## P diffusion along the fcc Cu Σ3[11̄0](111) STGB
RPBE results
remark: the same calculation in r2SCAN missed its lab check
segregation energy from its most stable site in bulk Cu (negative if bound): -0.02 eV